First-principles data

formula; symmetry; case; functional; remark; result
Mo3Se3Te5Ti; P3m1; -; SCAN; -; near-Fermi-level density of states (DOS, window half-width ≈ 0.4 eV) 0.277 states/eV per atom
FeMnSb; P4/nmm; in the MnFeAs lattice; GGA-PBEsol; -; "near-Fermi-level density of states (DOS, window half-width ≈ 0.4 eV) 1.034 states/eV per atom; maximum spin magnetic moment on a single atom 1.860 Bohr magnetons"
Mo2SeTe3; P2_1/m; -; LDA; -; near-Fermi-level density of states (DOS, window half-width ≈ 0.4 eV) 0.365 states/eV per atom
O4TaV; Pnc2; -; GGA-PBE; -; "near-Fermi-level density of states (DOS, window half-width ≈ 0.4 eV) 0.381 states/eV per atom; near-E_F spin polarization 99.52 %; maximum spin magnetic moment on a single atom 1.769 Bohr magnetons"
PVZr; Pnma; -0.5% biaxial strain parallel to (100); r²SCAN; -; "near-Fermi-level density of states (DOS, window half-width ≈ 0.4 eV) 0.456 states/eV per atom; strain-induced change in total energy 0.899 meV atom⁻¹; average in-plane normal stress (+ tensile, − compressive) -1.729 GPa"
Co9NbTiV; P4mm; -; GGA-PBEsol; -; near-Fermi-level density of states (DOS, window half-width ≈ 0.4 eV) 1.173 states/eV per atom
Cu3Mn; Pmmm; +3% biaxial strain parallel to (001); GGA-PBEsol; -; "near-Fermi-level density of states (DOS, window half-width ≈ 0.4 eV) 0.592 states/eV per atom; maximum spin magnetic moment on a single atom 3.442 Bohr magnetons; average in-plane normal stress (+ tensile, − compressive) 7.238 GPa"
Al6Co2RhRu3; Cmmm; -; r²SCAN; -; near-Fermi-level density of states (DOS, window half-width ≈ 0.4 eV) 0.506 states/eV per atom
N3NbWZr; I4mm; -; optB88-vdW; -; near-Fermi-level density of states (DOS, window half-width ≈ 0.4 eV) 0.496 states/eV per atom
Nb3O8W; P2/m; +2% biaxial (001) strain at constant perpendicular cell length; SCAN; -; near-Fermi-level density of states (DOS, window half-width ≈ 0.4 eV) 0.440 states/eV per atom
Co8MoNb2Ti; P-4m2; +1% biaxial strain parallel to (100); GGA-PBE; -; "near-Fermi-level density of states (DOS, window half-width ≈ 0.4 eV) 1.587 states/eV per atom; near-E_F spin polarization -14.70 %; maximum spin magnetic moment on a single atom 0.671 Bohr magnetons; strain-induced change in total energy 2.598 meV atom⁻¹; average in-plane normal stress (+ tensile, − compressive) 3.674 GPa"
N3Sc2Y; P-3m1; -0.5% biaxial strain parallel to (0001); LDA (VWN); -; near-Fermi-level density of states (DOS, window half-width ≈ 0.4 eV) 0.044 states/eV per atom
CrFeNiPt; Pmm2; -0.75% biaxial strain parallel to (100); r²SCAN; -; "near-Fermi-level density of states (DOS, window half-width ≈ 0.4 eV) 0.763 states/eV per atom; maximum spin magnetic moment on a single atom 3.121 Bohr magnetons; strain-induced change in total energy 1.769 meV atom⁻¹; average in-plane normal stress (+ tensile, − compressive) -2.932 GPa"
Ge3Ni4Pt3Si; P3m1; -; r²SCAN+rVV10; -; near-Fermi-level density of states (DOS, window half-width ≈ 0.4 eV) 0.414 states/eV per atom
S3Sn2Te; P3m1; -; rev-vdW-DF2; -; near-Fermi-level density of states (DOS, window half-width ≈ 0.4 eV) 0.265 states/eV per atom
CoNi4Si10; Immm; -; WC; -; near-Fermi-level density of states (DOS, window half-width ≈ 0.4 eV) 0.234 states/eV per atom
YZr2Ni3Al3; Ima2; -; GGA-PBEsol; -; near-Fermi-level density of states (DOS, window half-width ≈ 0.4 eV) 0.592 states/eV per atom
S8TaW2Zr; Pmm2; -; GFN1-xTB (tight binding); -; "near-Fermi-level density of states (DOS, window half-width ≈ 0.4 eV) 0.501 states/eV per atom; Hill shear modulus 23.70 GPa; Young's modulus E in the Hill approximation 62.57 GPa; isotropic Poisson ratio (VRH) 0.320"
Hf3Zr3Al6C10; P3m1; -; r²SCAN; -; near-Fermi-level density of states (DOS, window half-width ≈ 0.4 eV) 0.082 states/eV per atom
S5SeTe2Zr4; P3m1; at 2 gigapascals; rev-vdW-DF2; -; near-Fermi-level density of states (DOS, window half-width ≈ 0.4 eV) 0.487 states/eV per atom
N6Nb4TiV; Pmm2; at 4 gigapascals; LDA; -; near-Fermi-level density of states (DOS, window half-width ≈ 0.4 eV) 0.526 states/eV per atom
CHfN2Zr2; C2; -; LAK; -; near-Fermi-level density of states (DOS, window half-width ≈ 0.4 eV) 0.255 states/eV per atom
Nb4S5Se3; P3m1; +2% biaxial strain in the (0001) plane; r²SCAN+D3(BJ); doubtful; near-Fermi-level density of states (DOS, window half-width ≈ 0.4 eV) 0.689 states/eV per atom
BCo2Ni; Pnma; +2.25% biaxial (001) strain at constant perpendicular cell length; GGA-PBEsol; -; "near-Fermi-level density of states (DOS, window half-width ≈ 0.4 eV) 1.046 states/eV per atom; near-E_F spin polarization -54.75 %; maximum spin magnetic moment on a single atom 1.192 Bohr magnetons; strain-induced change in total energy 15.52 meV atom⁻¹; average in-plane normal stress (+ tensile, − compressive) 11.60 GPa"
FeNbO2Se2; P2/m; moments aligned ferromagnetically; r²SCAN; -; "near-Fermi-level density of states (DOS, window half-width ≈ 0.4 eV) 0.333 states/eV per atom; near-E_F spin polarization -27.06 %; maximum spin magnetic moment on a single atom 3.712 Bohr magnetons"
NbO8Zr3; Pmm2; -; LDA; doubtful; near-Fermi-level density of states (DOS, window half-width ≈ 0.4 eV) 0.306 states/eV per atom
Hf2S10Zr3; I4/mmm; -; GGA-PBEsol; -; near-Fermi-level density of states (DOS, window half-width ≈ 0.4 eV) 0.246 states/eV per atom
CuPd5Sn6; P-3m1; -; LDA; -; near-Fermi-level density of states (DOS, window half-width ≈ 0.4 eV) 0.400 states/eV per atom
FeSe; P63/mmc; spins alternating (10-10) planes; GGA-PBEsol; -; "near-Fermi-level density of states (DOS, window half-width ≈ 0.4 eV) 1.050 states/eV per atom; maximum spin magnetic moment on a single atom 2.178 Bohr magnetons; energy difference E − E(FM start) -17.19 meV per Fe atom"
Co3P4Rh3Sc; Pm; -; GGA-PBEsol; -; near-Fermi-level density of states (DOS, window half-width ≈ 0.4 eV) 0.589 states/eV per atom
O8Ru2TiW; P2/m; uniaxial strain ε = +1.5% along [001]; GGA-PBE; -; near-Fermi-level density of states (DOS, window half-width ≈ 0.4 eV) 0.537 states/eV per atom
KZn13; Fm-3c; -; GGA-PBEsol; -; near-Fermi-level density of states (DOS, window half-width ≈ 0.4 eV) 0.174 states/eV per atom